Calculated properties

At the r2SCAN+rVV10 level, C24H24N2O2 (P-1) shows an electrons per atom (filled shells, C 2p) of 2.8, a band centre from the valence band top (filled shells, C 2p) of -4.33 eV, an electrons per atom (filled shells, H 1s) of 0.7, a band centre from the valence band top (filled shells, H 1s) of -5.23 eV, an electrons per atom (filled shells, O 2p) of 4.7 and a band centre from the valence band top (filled shells, O 2p) of -2.58 eV.

At the r2SCAN level, AlRh4Mn3 (Pmmm) shows an electrons per atom (filled shells, Mn 3d) of 5.5, a band centre from the Fermi level (filled shells, Mn 3d) of -2.64 eV, an electrons per atom (filled shells, Rh 4d) of 8.5, a band centre from the Fermi level (filled shells, Rh 4d) of -2.65 eV, an electrons per atom (filled shells, Al 3p) of 2.2 and a band centre from the Fermi level (filled shells, Al 3p) of -3.81 eV.

At the r2SCAN+rVV10 level, Cs2Tl2Se3 (C2/m) shows an energy of formation of -0.84 eV/atom.

According to r2SCAN+U, Fe2Zn3O7 (Cmc21) has an electrons per atom (filled shells, Zn 3d) of 9.9, a band centre from the valence band top (filled shells, Zn 3d) of -4.64 eV, an electrons per atom (filled shells, Fe 3d) of 5.6, a band centre from the valence band top (filled shells, Fe 3d) of -5.74 eV, an electrons per atom (filled shells, O 2p) of 5.1 and a band centre from the valence band top (filled shells, O 2p) of -3.00 eV.

According to r2SCAN, Zn5Au4Cu (P4/mmm) has a reflectance (450 nm) of 62 %, a reflectance (550 nm) of 63 %, a reflectance (633 nm) of 75 % and a reflectance (650 nm) of 79 %.

At the r2SCAN level, Cu2Pt7Y3 (R-3m) shows an energy of formation of -0.93 eV/atom.

According to r2SCAN, IrRhWNb (I-4m2) has an interband ε2 (3 eV) of 23 and an interband ε2 (5 eV) of 13.

According to r2SCAN, AlCo8Fe4Si3 (R-3m) has a site moments (Al) of -0.06 μB.

At the r2SCAN+U level, Ba4La2Cu6O13 (Fmmm) shows a mean Bader charge (Ba) of 1.56 e, a mean Bader charge (La) of 2.12 e, a mean Bader charge (Cu) of 1.01 e and a mean Bader charge (O) of -1.27 e.

At the r2SCAN level, InPd14Sb (P4/mmm) shows a volume of 15.5 Å³/atom.

At the r2SCAN+U+rVV10 level, TiAl2I4Br4 (C2/m) shows an energy of formation of -1.06 eV/atom.

At the r2SCAN level, LaSbO (I4/mmm) (remark: metallic, and in good metals electrons carry most of the heat) shows a bulk over shear modulus of 2.27, a longitudinal sound speed of 4.44 km/s, a transverse sound speed of 2.34 km/s, a mean sound speed of 2.61 km/s, a Debye temperature of 269 K and a minimum lattice thermal conductivity of 0.61 W/(m K).

At the r2SCAN level, Ni3CoY2P4 (P-4m2) shows a volume of 14.2 Å³/atom.

According to r2SCAN, ordered K0.25Li0.75CuF3 (C2/m) has a volume of 11.0 Å³/atom.

According to r2SCAN, α-cristobalite-type BeF2 has a nearest neighbours (Be–F) of 1.55 Å.

According to r2SCAN, Ag2Mg7Ca3 (R-3m) has a resistivity times mean free path along worst axis of 17.0 ×10⁻¹⁶ Ω m².

According to r2SCAN, PdRh3Ti4 (Pmma) has a states at the Fermi level per eV per atom of its element (Ti 3d) of 1.10, a states at the Fermi level per eV per atom of its element (Rh 4d) of 0.37 and a states at the Fermi level per eV per atom of its element (Pd 4d) of 0.24.

At the r2SCAN+U level, GaFeCsF6 (Imma) shows an energy of formation of -2.90 eV/atom.

According to r2SCAN + SOC, C14H16N2O6Zn (P21/c) has a valence spin splitting of 0.00 meV, a valence spin splitting coefficient α of 0.00 eV Å, a conduction spin splitting of 0.00 meV and a conduction spin splitting coefficient α of 0.00 eV Å.

According to r2SCAN, CuRh2Mo (Pmmn) has a states at the Fermi level of 0.46 per eV per atom.

According to r2SCAN, Rh2NiFe (P4/mmm) has a log moment slope with log volume of 1.58 and a hydrostatic bulk modulus of 208 GPa.

At the r2SCAN level, PtTaB (Cmcm) shows a nearest neighbours (B–B) of 1.80 Å, a nearest neighbours (Pt–B) of 2.29 Å and a nearest neighbours (Ta–B) of 2.42 Å.

According to r2SCAN, RhNiY2B2N2 (P-4m2) has an interband ε2 (0.5 eV) of 12, an interband ε2 (0.75 eV) of 24, an interband ε2 (1 eV) of 23, an interband ε2 (1.25 eV) of 14, an interband ε2 (1.5 eV) of 9.3 and an interband ε2 (2 eV) of 6.9.

According to r2SCAN + SOC, Zn2Ba2CsF9 (R3m) has a valence spin splitting of 0.00 meV and a conduction spin splitting of 0.00 meV.